amorphous Ga-Zn mixed oxide with a molar Ga-to-Zn ratio of 1:2, O atom (bonded to 4 Zn; 3.94 Å from the defect) at an O vacancy (charge +2; the missing O was bonded to 1 Ga and 3 Zn; nearest metals Zn at 2.3 Å, Zn at 2.4 Å, Zn at 2.7 Å, Ga at 3.0 Å and Ga at 3.5 Å) by HSE06 on r2SCAN geometries (remark: such values missed their lab check; a learned potential made the glass) → ¹⁷O C_Q -1.47 MHz
interstitially incorporated Zr in amorphous Ni50Ta50, optimized from starting points in the largest free-volume pockets, avg. over sites by RPBE on r2SCAN geometries (remark: the same calculation in r2SCAN missed its lab check; a learned potential made the glass; single hops understate the barrier to diffusion) → minimum single-hop barrier 1.54 eV
baddeleyite-type hafnium oxide, carbon incorporated on the oxygen sublattice neighboring scandium incorporated on the hafnium sublattice, charge +2, spin 1/2, on the O site with 3 Hf at a mean 2.08 Å, about C1 symmetry, nucleus: O with 1 C at 1.42 Å and 3 Hf at 2.20 to 2.56 Å, 1.42 Å from the atom with the most spin by hybrid DFT (HSE06) → isotropic ¹⁷O hyperfine constant A_iso -8.97 MHz, ¹⁷O anisotropic HFCC A_aniso (A∥ = A_iso + 2A_aniso) -13.7 MHz, ¹⁷O quadrupolar coupling constant CQ -7.81 MHz, η_EFG 0.59, spin-up minus spin-down electron count in the atom's Voronoi cell 0.085 electrons, s-orbital spin population in the atom's PAW sphere 0.001 electrons
ordered Ga0.125Al0.875N (Cm), niobium incorporated on the gallium sublattice, ordered alloy, elemental reference states for all atomic chemical potentials by hybrid DFT (HSE06) (remark: a hybrid suits this metal reservoir poorly; not checked against measurements) → formation energy with the Fermi level at midgap 1.04 eV, lowest-formation-energy charge state at midgap 2 e, defect formation energy at the valence band maximum (q = +2) -4.19 eV, defect formation energy at the valence band maximum (q = +1) -1.48 eV, defect formation energy at the valence band maximum (q = 0) 2.03 eV, defect formation energy at the valence band maximum (q = -1) 7.04 eV
monoclinic ZrO2 (P21/c), La on Zr's site next to Nb on Zr's site, charge +1, spin 1/2, about C1 symmetry, nucleus: Zr with 7 O at 2.03 to 2.32 Å, 2.23 Å from the atom with the most spin by PBEsol on HSE06 geometries (remark: a lower, rearranged state exists; the isotropic part is numerically unsure by about 3 MHz; the isotropic part lacks core polarization) → a_iso(⁹¹Zr) -2.07 MHz
amorphous In-Ga-Zn oxide (In:Ga:Zn = 5:1:6), O atom (bonded to 2 In and 2 Zn; 3.84 Å from the defect) at an O vacancy (charge +2; the missing O was bonded to 2 In and 2 Zn; nearest metals Zn at 2.1 Å, In at 2.2 Å, In at 2.3 Å, Zn at 2.4 Å and Zn at 3.2 Å) by HSE06 on r2SCAN geometries (remark: such values missed their lab check; a learned potential made the glass) → ¹⁷O C_Q 3.02 MHz
amorphous Ga-Zn mixed oxide with a molar Ga-to-Zn ratio of 1:5, O atom (bonded to 1 Ga and 2 Zn; 2.73 Å from the defect) at interstitial H (charge +1; as a hydroxyl; nearest metals Zn at 2.5 Å, Ga at 2.5 Å, Zn at 2.5 Å, Zn at 2.6 Å and Zn at 2.7 Å) by DFT (r2SCAN) (remark: not checked against measurements; a learned potential made the glass; without the cell's charged background, about 0.2 eV higher per unit of positive charge; with the core hole its sign may differ) → initial-state contribution to the O 1s binding energy shift from the average over O atoms in the defect-free film -0.53 eV, initial-state O 1s core-level shift (CLS) from the same atom's binding energy in the pristine structure -0.12 eV
hydroxylated anatase TiO2(001) at a terminal OH coverage of 4.7 nm⁻², C atom (bonded to 3 H and Al; one of 2 alike) of intact adsorbed AlMe2Cl, coverage = 0.78/nm2 by r2SCAN ΔSCF on r2SCAN+rVV10 geometries (remark: not checked against measurements; the real surface's full reconstruction is left out; at best metastable, as a reacted form is lower) → chemical shift of the carbon 1s binding energy relative to carbon bound to 3 H and Al in vapour-phase dimethylaluminium chloride -1.56 eV, ΔEi of the C 1s level w.r.t. C bonded to 3 H and Al in gaseous AlMe2Cl -0.52 eV, ΔEFS for C 1s relative to C bonded to 3 H and Al in gaseous AlMe2Cl -1.04 eV
ZnO (zinc oxide), oxygen-site vacancy neighboring a zinc-site vacancy, spin magnetic moments of 1 and 0 μB in charge states +1 and 0, respectively by hybrid DFT (HSE06) → (0/1+) defect level above the top of the valence band 0.45 eV, (0/1+) defect level below the bottom of the conduction band 2.10 eV
amorphous In-Ga-Zn oxide (In:Ga:Zn = 1:3:2), Zn atom (bonded to 4 O; 3.82 Å from the defect) at interstitial H (charge -1; as a hydroxyl; nearest metals Ga at 2.3 Å, Zn at 2.5 Å, Zn at 3.0 Å, In at 3.2 Å and Zn at 3.4 Å) by LAK on r2SCAN geometries (remark: such values missed their lab check; a learned potential made the glass; metals trap two of the electrons, and in HSE06 such forms are almost never as stable as charge +1) → QCC C_Q for Zn-67 -17.5 MHz
amorphous Ga-Zn oxide (Ga:Zn = 2:1), Zn atom (bonded to 4 O and 1 H; to 4 O without the defect; 1.87 Å from the defect) at an O vacancy with one H 2.5 Å away (charge -1; as H on metal; the missing O was bonded to 2 Ga and 2 Zn; the metals nearest to the vacant site are Zn at 1.6 Å, Ga at 2.1 Å, Ga at 2.2 Å, Zn at 2.4 Å and Ga at 3.6 Å) by LAK on r2SCAN geometries (remark: such values missed their lab check; a learned potential made the glass; metals trap two of the electrons) → QCC C_Q for Zn-67 -14.9 MHz
an intermediate of the gas-phase ligand exchange Zr(C2H5)Cl3 + Zn(C2H5)2 → Zr(C2H5)2Cl2 + Zn(C2H5)Cl, singlet, with both the old and the new bonds, off the path by r2SCAN-D4//ωB97X-D3(BJ) (remark: not checked against measurements) → H_rel (298 K, separated reactants as zero) -42.2 kJ/mol
Ge4Se3S (P-1), Au on Ge's site, an ordered alloy, on the 2i site with 1 S + 2 Se neighbours at a mean 2.53 Å by hybrid DFT (HSE06) (remark: a further charge may be stable) → highest thermodynamically stable charge state 0.00 e
the aqueous cleavage of the Si-N bond of Si(NHSiH3)(NH2)2-NHSiH3 (a cluster model of silicon nitride) by H3PO4 with H3O⁺, 3 further explicit waters, etchant at 1 mol/L, its parts already together, associative path by r2SCAN-D4/SMD//B3LYP-D4 (remark: this method missed its lab check; the change with temperature is unreliable; probably overstates the barrier, as another protonated group would leave first; ωB97M-V's Si-N barriers are far below those from measured etch rates) → log10 of the Eyring rate constant per bond (s⁻¹) at 80 °C and 1 M preassociated etchant 6.8, log10 of the Eyring rate constant per bond (s⁻¹) at 160 °C and 1 M preassociated etchant 8.1
SiH2CH3 on the Ni-terminated (100) surface of δ-Ni2Si (axes b < a < c) bearing 7.6 CH3 species per nm², 1.05 nm² of surface per periodic cell by r2SCAN+rVV10//rev-vdW-DF2 (remark: the same calculation in rev-vdW-DF2 missed its lab check on clean surfaces; the surface itself rearranges; the layer rearranges into a higher form than its reference, and a lower one may exist; the search may have missed a lower arrangement of the layer) → energy of formation from CH4(g), SiH4(g) and H2(g) 0.23 eV, coverage-induced change in adsorption energy from the clean surface (positive if weaker) 2.28 eV
amorphous Ga-Zn oxide (Ga:Zn = 1:1), O atom (of a hydroxyl; neighbours Ga at 1.88 Å (which has 4 O), Zn at 1.94 Å (4 O); H at 0.981 Å; 0.98 Å from the defect) at interstitial H (charge +1; as a hydroxyl; nearest metals Zn at 2.3 Å, Zn at 2.3 Å, Ga at 2.4 Å, Zn at 2.5 Å and Ga at 3.0 Å) by HSE06 on r2SCAN geometries (remark: such values missed their lab check; a learned potential made the glass) → ¹⁷O C_Q 6.58 MHz, quadrupolar asymmetry 0.73
reaction H2* → 2 H* on Si-terminated tetragonal WSi2(112) precovered with 4.8 CH per nm², 1.24 nm² of surface per periodic cell by RPBE//rev-vdW-DF2 (remark: the surface itself rearranges) → intrinsic activation energy of the surface step, from the adsorbed reactant 0.76 eV, reverse activation barrier from the separately adsorbed products 2.02 eV, transition-state energy referenced to the vapor-phase reactant 0.79 eV
carbon on the oxygen site near the interface of a-Al2O3 on a-InGaZnO4, a-InGaZnO4 side of interface 2, d = 0.1 Å by hybrid DFT (HSE06) (remark: one site in one model; one charge is only metastable; the glass itself may hold the carrier; this method missed its lab check) → Fermi level above the amorphous InGaZnO4 VBM at which charge states 0 and -2 have equal formation energy 3.48 eV, Fermi level above the amorphous InGaZnO4 VBM at which charge states -1 and -2 have equal formation energy 3.17 eV
amorphous In-Zn mixed oxide with a molar In-to-Zn ratio of 2:1, O atom (neighbours In at 2.05 Å (which has 5 O), Zn at 2.05 Å (4 O), In at 2.08 Å (5 O); 2.72 Å from the defect) at an O vacancy with one H 3.7 Å away (charge -1; as H on metal; the missing O was bonded to 1 In and 2 Zn; the metals nearest to the vacant site are Zn at 1.7 Å, In at 1.8 Å, Zn at 1.8 Å, Zn at 3.0 Å and In at 3.4 Å) by LAK on r2SCAN geometries (remark: such values missed their lab check; a learned potential made the glass; it may ionize in a larger cell; metals trap two of the electrons, and in HSE06 such forms are almost never as stable as charge +1) → ¹⁷O C_Q -4.42 MHz, quadrupolar asymmetry 0.43
1 ML H(fcc)/Ru(0001), C atom (in a molecule with no bond to the surface; bonded to 3 H and N; one of 2 alike) of intact adsorbed SiMe3(NMe2), coverage = 0.99/nm2 by PBEsol ΔSCF on r2SCAN+rVV10 geometries (remark: not checked against measurements) → core-level C 1s binding-energy shift (relative to C bonded to 3 H and N in gaseous SiMe3(NMe2), after adding the adsorbate-free surface's work function) -1.11 eV
Rh(CH2CHCH2)(CO)2 adsorbed on (110)-oriented, Al/Rh-terminated RhAl after prior adsorption of 4.0 C2H5 per nm², 1.01 nm² of surface per periodic cell by rev-vdW-DF2 (remark: this method missed its lab check on clean surfaces; the layer rearranges into a higher form than its reference, and a lower one may exist) → adsorption energy (negative values indicate binding) -2.27 eV, coverage-induced change in adsorption energy from the clean surface (positive if weaker) 0.69 eV
MgZn3Se4 (P-43m), interstitial Si, an ordered alloy, with the pure elements as reservoirs by hybrid DFT (HSE06) (remark: a lower state may be missing; the guest may have taken a host atom's site; not checked against measurements) → defect formation energy at the valence band maximum (q = +4) -0.72 eV
amorphous InGaZnO4, H atom (neighbours Zn at 1.61 Å (which has 3 O), Ga at 1.90 Å (5 O); nearest O at 2.55 and 2.55 Å) at an O vacancy with one H 2.2 Å away (charge -1; as H on metal; the missing O was bonded to 1 In, 1 Ga and 1 Zn; the metals nearest to the vacant site are In at 1.6 Å, Ga at 1.7 Å, Zn at 2.5 Å, Zn at 2.7 Å and Ga at 3.7 Å) by LAK on r2SCAN geometries (remark: such values missed their lab check, which had only other elements; a learned potential made the glass; metals trap two of the electrons, and in HSE06 such forms are almost never as stable as charge +1) → electric quadrupole coupling constant C_Q of the ²H nucleus 0.063 MHz, quadrupolar asymmetry 0.32
breakdown of SiCl(CH3)3 already adsorbed on nickel (111) into SiCl(CH3)2* and CH3* by r2SCAN+rVV10//rev-vdW-DF2 (remark: not checked against measurements) → ΔrE for separately adsorbed species -0.65 eV